| Crystal | System | Theory | Remark | Thermochemical threshold energy at 0 K [eV] |
|---|---|---|---|---|
| gas-phase ion-pair formation e⁻ + Te(NEt2)(OH) → Te(OH)⁻ + NEt2⁺ (rearranged) + e⁻ | - | PBE0-D3(BJ)//ωB97X-D3(BJ) | not checked against measurements | 5.32 |
| gas-phase dissociative ionization e⁻ + AlH(NMe2) → AlH + NMe2⁺ (rearranged) + 2 e⁻ | - | ωB97M-V//ωB97X-D3(BJ) | not checked against measurements | 8.06 |
| the gas-phase dissociative electron attachment e⁻ + PH2(hmds) → PH2 + hmds⁻ | hmds: bis(trimethylsilyl)amido | PBE0-D3(BJ)//ωB97X-D3(BJ) | not checked against measurements | 0.85 |
| gas-phase dissociative electron attachment e⁻ + TeH(NHtBu) → Te(NHtBu) + H⁻ | - | r2SCAN-D4//ωB97X-D3(BJ) | not checked against measurements | 1.77 |
| gas-phase dissociative ionization e⁻ + LaCl2(OSiMe3) → LaCl2 + OSiMe3⁺ (rearranged) + 2 e⁻ | - | PBE0-D3(BJ)//ωB97X-D3(BJ) | not checked against measurements | 11.60 |
| the gas-phase dissociative ionization e⁻ + LaCl2(NHtBu) → LaCl2 + NHtBu⁺ (rearranged) + 2 e⁻ | - | B2GP-PLYP-D3(BJ)//ωB97X-D3(BJ) | not checked against measurements | 8.93 |
| Cl-loss channel forming MoCl4(NH2)⁻ in DEA to gaseous MoCl5(NH2) | - | CCSD(T)//ωB97X-D3(BJ) | not checked against measurements; some of this molecule's thresholds have a large triples correction | -2.54 |
| the gas-phase ion-pair formation e⁻ + ScEt2(NH2) → ScEt(NH2)⁺ (rearranged) + C2H5⁻ + e⁻ | - | B2GP-PLYP-D3(BJ)//ωB97X-D3(BJ) | not checked against measurements | 8.70 |
| gas-phase dissociative electron attachment e⁻ + Mo(CO)(PMe3) → Mo(CO)⁻ + PMe3 | - | CCSD(T)//ωB97X-D3(BJ) | not checked against measurements; some of this molecule's thresholds have a large triples correction; a ground state's spin is unsure | 0.71 |
| gas-phase EI dissociative ionization Y(CMe3)Cl2 + e⁻ → YCl2 + Me3C⁺ + 2 e⁻ | - | CCSD(T)//ωB97X-D3(BJ) | not checked against measurements | 9.40 |
| gas-phase dissociative ionization e⁻ + RuH(hfac)(CO)2 → Ru(hfac)(CO)2⁺ + H + 2 e⁻ | hfac: hexafluoroacetylacetonato | B2GP-PLYP-D3(BJ)//ωB97X-D3(BJ) | not checked against measurements | 11.49 |
| gas-phase ion-pair formation e⁻ + MgCp(SiMe3) → MgCp⁻ + SiMe3⁺ + e⁻ | - | B2GP-PLYP-D3(BJ)//ωB97X-D3(BJ) | not checked against measurements | 7.67 |